| Crystal | Symmetry | System | Method | E_vac − EF [eV] |
|---|---|---|---|---|
| LaMgSn(112) slab | Pnma, orthorhombic | - | DFT (r2SCAN) | 3.42 |
| AlNbPt(10-10) slab | P6_3/mmc, hexagonal | - | DFT (r2SCAN) | 5.12 |
| CaCu4Al | Cmmm | (100) surface | DFT (r2SCAN) | 3.77 |
| MoZn12(310) slab | Im-3, cubic | - | DFT (r2SCAN) | 4.30 |
| Co2BeAl | Fm-3m | (210) surface, no spin | DFT-PBEsol | 4.55 |
| Cu3Ta4O12 | C2/m | (001) surface | DFT (r2SCAN) | 5.42 |
| BeSiTi(10-12) slab | P6_3/mmc, hexagonal | - | DFT (r2SCAN) | 4.45 |
| BiCuOTe(102) slab | P4/nmm, tetragonal | - | DFT (r2SCAN) | 4.02 |
| CsCl-type OsSi(211) slab | - | - | DFT (r2SCAN) | 4.99 |
| CoFe4(103) slab | I4/mmm, tetragonal | - | DFT (r2SCAN) | 4.36 |
| half-Heusler YPdSb | F-43m | (100) surface | r2SCAN+rVV10 | 3.56 |
| Fe3GaB4 | Pmmm | (111) surface | DFT (r2SCAN) | 4.66 |
| Cu2SeTe2(1-11) slab | P-1, triclinic | - | DFT (r2SCAN) | 4.87 |
| Al4MnNi3(041) slab | Cmmm, orthorhombic | - | DFT (r2SCAN) | 4.66 |
| VP2 | I4/mcm | (213) surface | DFT (r2SCAN) | 4.82 |
| NiPd3Sc4(211) slab | Im-3m, cubic | spin-paired calculation | DFT (r2SCAN) | 3.47 |
| Ba4Cu5Ag | R3m | (0001) surface | DFT (r2SCAN) | 2.53 |
| cementite-type BFe3(110) slab | - | - | DFT (r2SCAN) | 4.61 |
| Zr6AgAu2 | Fmmm | (010) surface | DFT-PBEsol | 3.87 |
| Ca2Cu2Ga(011) slab | Immm, orthorhombic | - | DFT (r2SCAN) | 2.54 |
| MoWZr(110) slab | Imma, orthorhombic | - | DFT (r2SCAN) | 3.83 |
| TaNiPd4Au4 | Cmmm | (010) surface, no spin | DFT (r2SCAN) | 5.09 |
| SmAu4Si2 | Cmmm | (150) surface | DFT (r2SCAN) | 4.38 |
| BNi2(111) slab | Fm-3m, cubic | spin-paired calculation | DFT (r2SCAN) | 4.63 |
| TaNi2 | I4/mmm | (112) surface, no spin | DFT-PBEsol | 3.91 |
| Hf3Pt(211) slab | Pm-3n, cubic | - | DFT (r2SCAN) | 3.71 |
| Si4Th3(001) slab | Immm, orthorhombic | - | DFT (r2SCAN) | 2.63 |
| Cu4ScTh(110) slab | F-43m, cubic | - | DFT (r2SCAN) | 3.94 |
| ScTi5N4 | P-1 | (22-1) surface | DFT-PBEsol | 3.25 |
| Zr2Ru5Ga2 | Cmcm | (110) surface | DFT (r2SCAN) | 4.28 |
| MgNi2O3(O2) | Cmcm | (041) surface | DFT (r2SCAN) | 4.86 |
| BCo3(001) slab | I4/mcm, tetragonal | - | DFT (r2SCAN) | 5.04 |